{"formula": "FeB-type YNi", "case": "(010) slab, film thickness 8.1 Å", "xc": "PBEsol", "density of electronic states g(E) within roughly 0.2 eV on either side of the Fermi level [states/eV per atom]": 0.747}
{"formula": "tetragonal LaOCl", "case": "As incorporated on the O sublattice (As_{O}), 1 out of 8", "xc": "SevenNet-l3i5+D3(BJ) (machine-learned potential)", "ΔE_sub [eV]": 8.02}
{"formula": "TaNb5W6", "sg": "Cm", "xc": "revPBE", "calculated band gap [eV]": 0.00}
{"formula": "Mg2SiO4", "sg": "Fd-3m", "case": "neutral Si vacancy, 56-atom cell, from the pure elements", "xc": "r²SCAN+D3(BJ)", "E_f [eV]": 17.00}
{"formula": "beta-Co", "case": "neutral vacancy (V_{Co}), pure-element reservoirs, 27-atom supercell", "xc": "MACE-MPA-0 (machine-learned potential)", "E_f [eV]": 1.81, "expt.": "Co (fcc, Fm-3m): vacancy formation energy = 1.25 eV (polycrystal, 833 to 1333 K, inferred from quenched-in internal friction, attribution to single vacancies uncertain, quenching)"}
{"formula": "Ni2B", "sg": "I4/mcm", "case": "(100) surface, 7.4 Å film", "xc": "LDA", "density of electronic states g(E) within roughly 0.2 eV on either side of the Fermi level [states/eV per atom]": 0.682}
{"formula": "H-LaBO3", "case": "(010) slab, film thickness 5.1 Å", "xc": "HSE06+D3(BJ)", "E_vac − E_VBM [eV]": 7.64}
{"formula": "SrAl4", "sg": "I4/mmm, No. 139", "case": "In incorporated on the Al sublattice (In_{Al}) (4-fold site), 1 out of 20", "xc": "WC", "density of electronic states g(E) within roughly 0.4 eV on either side of the Fermi level [states/eV per atom]": 0.289}
{"formula": "wurtzite ZnO", "sg": "P63mc", "case": "neutral O vacancy, 36-atom cell", "xc": "PBE", "mean outward NN displacement Δr around the defect [Å]": -0.185, "maximum change in position of a host atom [Å]": 0.223}
{"formula": "InGa3Se4", "sg": "Cm, No. 8", "case": "atomically thin sheet, number of layers: 1", "xc": "HSE06@PBE", "remark": "doubtful", "E_vac − E_VBM [eV]": 6.38}
{"formula": "PdSe2", "sg": "Pa-3", "case": "Au substituting for Pd, 1 in 8", "xc": "PBEsol", "ΔE_sub [eV]": 1.06}
{"formula": "beta-KBiS2", "xc": "PBEsol", "remark": "doubtful: it includes the strain energy of another functional's geometry", "formation energy per atom [eV atom⁻¹]": -0.84}
{"formula": "Ti2CTeSe", "sg": "Cmcm, No. 63", "xc": "LDA", "remark": "doubtful: it includes the strain energy of another functional's geometry", "excess enthalpy over a mechanical mixture of I4/mmm Ti2CTe2 and I4/mmm Ti2CSe2 [meV/atom]": 5.155}
{"formula": "Pb3CdSn2TeSe5", "sg": "Cmmm, No. 65", "xc": "LDA", "density of electronic states g(E) within roughly 0.4 eV on either side of the Fermi level [states/eV per atom]": 0.084}
{"formula": "Ti2NbCN2", "sg": "Immm, No. 71", "case": "(001) slab, film thickness 9.1 Å", "xc": "PBE", "remark": "doubtful: it includes the strain energy of another functional's geometry", "surface energy per unit area [J m⁻²]": 2.43}
{"formula": "Sn2CGe", "sg": "R3m, No. 160", "case": "neutral Ge-site vacancy (V_{Ge}), pure-element reservoirs, 28-atom supercell", "xc": "PBE", "E_f [eV]": -0.47}